First-principles data

CuAu-ordered AlAs2Ga, neutral Al vacancy defect, 32-site supercell, all Δμ = 0 relative to the elemental phases | DFT-LDA | formation energy: 4.00 eV
alpha-H2LiN (space group No. 82), neutral H vacancy defect (site 1 of 2), 32-site supercell, all Δμ = 0 relative to the elemental phases | DFT-LDA (remark: doubtful: it includes the strain energy of another functional's geometry) | formation energy: 2.89 eV
Ge2Se3Sn4Te3 (space group No. 6), neutral Se vacancy defect (site 1 of 3), 24-site supercell, all Δμ = 0 relative to the elemental phases | MACE-MPA-0 (machine-learned potential) | formation energy: 1.75 eV
rutile O2V, neutral B in an interstitial position, V-rich environment, 24 atoms per supercell | DFT (PBE) (remark: doubtful: it includes the strain energy of another functional's geometry) | formation energy: -1.69 eV
t-O2Zr, neutral Li in an interstitial position, Zr-rich environment, 48 atoms per supercell | DFT (PBE) (remark: doubtful: it includes the strain energy of another functional's geometry) | formation energy: 1.85 eV
CdCl4Mg, neutral Mg vacancy defect in a sheet, 24-site supercell, all Δμ = 0 relative to the elemental phases | vdW-DF2 (remark: doubtful: it includes the strain energy of another functional's geometry) | formation energy: 7.75 eV
As7Ga4In3 (space group No. 8), neutral As vacancy defect (site 1 of 7), 42-site supercell, all Δμ = 0 relative to the elemental phases | DFT (PBE) | formation energy: 1.91 eV
Cd3ZnS2Se2 (space group P3m1), neutral S vacancy (next to 1 Cd and 3 Zn), 32-atom cell, from the pure elements | DFT (PBEsol) | formation energy: 2.87 eV
rock-salt SeSr, neutral Sr vacancy defect, Se-rich environment, 32 atoms per supercell | PBE+D3(BJ) (remark: doubtful: it includes the strain energy of another functional's geometry) | formation energy: 2.94 eV
CdHg3Te4 (space group No. 25), neutral Te interstitial, 32-site supercell, all Δμ = 0 relative to the elemental phases | r²SCAN+rVV10+SOC (remark: doubtful: it includes the strain energy of another functional's geometry) | formation energy: 1.34 eV
Ba7Ga4As9 (space group Pmmn), neutral Ba vacancy (7-fold site), 40-atom cell, from the pure elements | AM05 (remark: doubtful: it includes the strain energy of another functional's geometry) | formation energy: 4.29 eV
CdMg2Te4Zn (space group No. 1), neutral antisite Mg on the Zn sublattice (site 2 of 2), 32-site supercell, all Δμ = 0 relative to the elemental phases | DFT (PBE) | formation energy: -0.92 eV